rev-vdW-DF2 gives NO/Si-terminated CoSi2(111) with an N precoverage of 5.4 nm⁻² (slab cell with a surface area of 1.12 nm²) (remark: the surface itself rearranges; the layer rearranges into a higher form than its reference, and a lower one may exist; the layer has a lower arrangement that the search missed; may include a further rebuilding of the surface; the layer is metastable) a total net Bader charge summed over the adsorbate atoms of -2.14 e, a work function shift upon adsorption of 0.01 eV and an upper end of the adsorbate's harmonic vibrational spectrum of 796 cm-1. rev-vdW-DF2 gives SiH2CH3 on Si-terminated NiSi2(111) with 5.2 preadsorbed CH2CHCH2 per nm² (slab cell with a surface area of 1.15 nm²) (remark: the surface itself rearranges; the layer has a lower arrangement that the search missed; the search may have missed a lower arrangement of the layer) a total net Bader charge summed over the adsorbate atoms of 0.04 e, a work function shift upon adsorption of -0.05 eV and an upper end of the adsorbate's harmonic vibrational spectrum of 3065 cm-1. r²SCAN+rVV10 gives ZrCl4 adsorbed on chlorinated α-Al2O3(0001) bearing 5.1 terminal Cl and 5.1 bridging OH per nm² (undissociated, 0.73 molecules/nm²) a q_ads (Bader, net) of -0.05 e and a VL shift upon adsorption of -0.25 eV. r²SCAN+rVV10 gives SiH2Cl2 adsorbed on the clean Ag(111) surface (undissociated, 0.87 molecules/nm²) a q_ads (Bader, net) of -0.03 e and a Δφ upon adsorption of -0.43 eV. rev-vdW-DF2 predicts that SiCH3 adsorbed on Al/Cu-terminated θ-CuAl2 (101) slab has a total net Bader charge summed over the adsorbate atoms of -0.88 e, a change in work function due to adsorption of one adsorbate per 1.41 nm² of -0.20 eV and an upper end of the adsorbate's harmonic vibrational spectrum of 3026 cm-1. rev-vdW-DF2 predicts that SiH3CH3 adsorbed on Co/Si-terminated CoSi(100) precovered with 4.3 PF3 per nm² (1.17 nm² cell) has a total net Bader charge summed over the adsorbate atoms of 0.10 e, a work function shift upon adsorption of -0.27 eV and an upper end of the adsorbate's harmonic vibrational spectrum of 3055 cm-1. rev-vdW-DF2 predicts that Ir(cyclo[CCHCHCHCH])(cod) adsorbed on Ir(100) (cod: 1,5-cyclooctadiene) (remark: an adsorbate's ring lies on the surface, and has nearly left its metal) has a total net Bader charge summed over the adsorbate atoms of 0.07 e, a change in work function due to adsorption of one adsorbate per 1.86 nm² of -1.16 eV and an upper end of the adsorbate's harmonic vibrational spectrum of 3120 cm-1. r²SCAN+rVV10 gives HNMe2 adsorbed on Ge(100)-(2×1), with one SH and one H on each dimer, and every SH on the same side of the row (coverage 0.78 per nm², intact) (remark: at best metastable, as a reacted form is lower in r2SCAN+rVV10) a q_ads (Bader, net) of 0.00 e and a VL shift upon adsorption of -0.19 eV. rev-vdW-DF2 gives BH2 on O-precovered Ru(0001) (11.8 O/nm²) (slab cell with a surface area of 1.02 nm²) a total net Bader charge summed over the adsorbate atoms of 0.06 e, a work function shift upon adsorption of -0.11 eV and an upper end of the adsorbate's harmonic vibrational spectrum of 2591 cm-1. rev-vdW-DF2 gives Si3H8 adsorbed on Si-terminated PtSi(011) (axes b < a < c) precovered with 3.8 CH3 per nm² (slab cell with a surface area of 1.58 nm²) a total net Bader charge summed over the adsorbate atoms of -0.04 e, a work function shift upon adsorption of 0.08 eV and an upper end of the adsorbate's harmonic vibrational spectrum of 2157 cm-1. rev-vdW-DF2 predicts that CH2CHC adsorbed on Al/Cu-terminated η2-CuAl (001) (b < c < a axis convention) has a total net Bader charge summed over the adsorbate atoms of -2.04 e, a change in work function due to adsorption of one adsorbate per 1.23 nm² of 0.06 eV and an upper end of the adsorbate's harmonic vibrational spectrum of 2965 cm-1. r²SCAN+rVV10 gives CF2 on pristine WC(0001) with an outermost W layer (undissociated, 1.14 molecules/nm²) (remark: at best metastable, as a reacted form is lower in r2SCAN+rVV10) a q_ads (Bader, net) of -1.04 e and a Δφ upon adsorption of 0.08 eV. rev-vdW-DF2 gives atomic C adsorbed on Al/Co-terminated CoAl(110) precovered with 6.6 CO per nm² (0.91 nm² cell) (remark: the layer rearranges into a higher form than its reference, and a lower one may exist) a total net Bader charge summed over the adsorbate atoms of -1.60 e, a work function shift upon adsorption of -0.01 eV and an upper end of the adsorbate's harmonic vibrational spectrum of 866 cm-1. rev-vdW-DF2 gives CHCHNH surface species on a NiAl(100) slab with aluminum termination a total net Bader charge summed over the adsorbate atoms of -1.74 e, a change in work function due to adsorption of one adsorbate per 1.0 nm² of -0.57 eV and an upper end of the adsorbate's harmonic vibrational spectrum of 3346 cm-1. rev-vdW-DF2 predicts that SiH3Cl* on Ni/Si-terminated NiSi(111) with 1.9 EtCp/nm² (slab cell with a surface area of 1.54 nm²) (remark: an adsorbed state may be short-lived) has a total net Bader charge summed over the adsorbate atoms of -0.20 e, a work function shift upon adsorption of 0.23 eV and an upper end of the adsorbate's harmonic vibrational spectrum of 2106 cm-1. rev-vdW-DF2 predicts that C* on Ni-terminated delta-Ni2Si(100), axes b < a < c, pre-covered by 13.4 Si*/nm² (slab cell with a surface area of 1.05 nm²) has a total net Bader charge summed over the adsorbate atoms of -2.36 e, a work function shift upon adsorption of -0.01 eV and an upper end of the adsorbate's harmonic vibrational spectrum of 752 cm-1. rev-vdW-DF2 predicts that CHCHCCHCHCHCO on the (100) surface of rhodium has a total net Bader charge summed over the adsorbate atoms of -0.96 e, a change in work function due to adsorption of one adsorbate per 1.16 nm² of -0.70 eV and an upper end of the adsorbate's harmonic vibrational spectrum of 3045 cm-1. rev-vdW-DF2 predicts that SiN(CH3)2 on Ru/Si-terminated CsCl-type RuSi(110) precovered with 6.2 C atoms per square nanometre (slab cell with a surface area of 0.97 nm²) (remark: the surface itself rearranges; the layer rearranges into a higher form than its reference, and a lower one may exist; an adsorbed state may be short-lived; may include a further rebuilding of the surface) has a total net Bader charge summed over the adsorbate atoms of 0.56 e, a work function shift upon adsorption of -0.86 eV and an upper end of the adsorbate's harmonic vibrational spectrum of 3014 cm-1. rev-vdW-DF2 gives BH2 adsorbed on Mo(321) precovered with 7.2 Cl per nm² (1.11 nm² cell) (remark: the layer rearranges into a higher form than its reference, and a lower one may exist) a total net Bader charge summed over the adsorbate atoms of -0.71 e, a work function shift upon adsorption of -0.17 eV and an upper end of the adsorbate's harmonic vibrational spectrum of 1926 cm-1. rev-vdW-DF2 gives MoF5/Si-terminated Mo3Si(110) with an H precoverage of 14.8 nm⁻² (slab cell with a surface area of 1.35 nm²) (remark: the layer rearranges into a higher form than its reference, and a lower one may exist; it may split as it lands) a total net Bader charge summed over the adsorbate atoms of -2.16 e, a work function shift upon adsorption of 0.37 eV and an upper end of the adsorbate's harmonic vibrational spectrum of 616 cm-1. r²SCAN+rVV10 gives hydroxylated anatase TiO2(001) (4.7 terminal OH per nm²) with adsorbed CF3 (undissociated, 0.78 molecules/nm²) (remark: a self-trapped state could be lower; the gap nearly closes, so it's sensitive to the cell and method; the real surface's reconstruction is left out; at best metastable, as a reacted form is lower in r2SCAN+rVV10; a bond of the surface opens) a q_ads (Bader, net) of 0.54 e, a VL shift upon adsorption of -0.26 eV and a modulus of the adsorbate's Hirshfeld-projected spin magnetic moment of 0.00 μ_B. r²SCAN+rVV10 predicts that C2H6 on Si(100)-(2×1) where every dimer carries one NH2 on one atom and one H on the other, the NH2 always on the same side of the row (undissociated, 0.85 molecules/nm²) has a q_ads (Bader, net) of -0.01 e and a VL shift upon adsorption of -0.03 eV. rev-vdW-DF2 gives Ru(acac)2(CO)2 adsorbed on Al-terminated RuAl(100) precovered with 14.9 Al per nm² (1.61 nm² cell, acac: acetylacetonate) (remark: the program warned about an electronic state; an adsorbed state may be short-lived; the layer is metastable) a total net Bader charge summed over the adsorbate atoms of -3.20 e, a work function shift upon adsorption of -0.78 eV and an upper end of the adsorbate's harmonic vibrational spectrum of 3103 cm-1. rev-vdW-DF2 gives the TaF5 adsorbate on the silicon-terminated (10-12) face of TaSi2 already covered by 11.8 additional silicon atoms per square nanometer (slab cell with a surface area of 1.53 nm²) a total net Bader charge summed over the adsorbate atoms of -0.30 e, a work function shift upon adsorption of 0.70 eV and an upper end of the adsorbate's harmonic vibrational spectrum of 662 cm-1. rev-vdW-DF2 gives Hf(cyclo[CCHCHCHCH])CpCl2 adsorbed on Si-terminated HfSi(210) (axes b < c < a) (remark: an adsorbate's ring lies on the surface, and has nearly left its metal) a total net Bader charge summed over the adsorbate atoms of -1.05 e, a change in work function due to adsorption of one adsorbate per 2.14 nm² of -0.35 eV and an upper end of the adsorbate's harmonic vibrational spectrum of 3162 cm-1. rev-vdW-DF2 predicts that SiH3CH3 adsorbed on Si-terminated IrSi(011) (axes b < a < c) precovered with 8.9 CH3 per nm² (1.57 nm² cell) (remark: the layer rearranges into a lower form than its reference) has a total net Bader charge summed over the adsorbate atoms of 0.00 e, a work function shift upon adsorption of 0.01 eV and an upper end of the adsorbate's harmonic vibrational spectrum of 3026 cm-1. rev-vdW-DF2 predicts that CH2C(O)CHCCH on Al/Ir-terminated IrAl(110) at an initial Al adatom coverage of 11.7 × 10¹⁴ cm⁻² (slab cell with a surface area of 1.02 nm²) (remark: the surface itself rearranges) has a total net Bader charge summed over the adsorbate atoms of -3.31 e, a work function shift upon adsorption of -0.44 eV and an upper end of the adsorbate's harmonic vibrational spectrum of 3088 cm-1. rev-vdW-DF2 predicts that HfNF3 adsorbed on the Hf/N-terminated HfN(100) surface has a total net Bader charge summed over the adsorbate atoms of -1.49 e, a change in work function due to adsorption of one adsorbate per 1.03 nm² of 0.49 eV and an upper end of the adsorbate's harmonic vibrational spectrum of 768 cm-1. r²SCAN+rVV10 predicts that acetylacetone (enol) adsorbed on GaAs(100)-(2×2), ending in As-S pairs (undissociated, 0.78 molecules/nm²) has a q_ads (Bader, net) of -0.03 e and a VL shift upon adsorption of -0.92 eV. r²SCAN+rVV10 predicts that N atom adsorbed on the clean Nb(110) surface (adsorbate surface density 0.81 × 10¹⁸ m⁻²) has a q_ads (Bader, net) of -1.65 e, a Δφ upon adsorption of -0.04 eV and a modulus of the adsorbate's Hirshfeld-projected spin magnetic moment of 0.00 μ_B. rev-vdW-DF2 predicts that Zr(N(CH3)2) adsorbed on Al-terminated D023-ZrAl3(110) has a total net Bader charge summed over the adsorbate atoms of 0.74 e, a change in work function due to adsorption of one adsorbate per 1.47 nm² of -0.30 eV and an upper end of the adsorbate's harmonic vibrational spectrum of 3002 cm-1. r²SCAN+rVV10 gives H2 on aminated monoclinic HfO2(001) bearing 3.8 nm⁻² bridging NH2 and 3.8 nm⁻² bridging OH (undissociated, 0.95 molecules/nm²) (remark: the surface is metastable, as it has a lower form) a q_ads (Bader, net) of 0.00 e and a VL shift upon adsorption of -0.04 eV.